r²SCAN run on La2ZrIr4Ga3 intermetallic (#115) (remark: metallic, and in good metals electrons carry most of the heat) finished: Pugh ratio (K/G) = 3.70, longitudinal wave speed c_L = 4.05 km s⁻¹, shear sound velocity = 1.80 km s⁻¹, mean sound velocity v_m = 2.04 km s⁻¹, Debye temperature = 224 K, minimum lattice thermal conductivity = 0.58 W/(m·K)